r²SCAN run on IrSi (P21/c), (010) surface, 15.9 Å film finished: density of states within about 0.2 eV of the Fermi energy = 0.219 states/eV per atom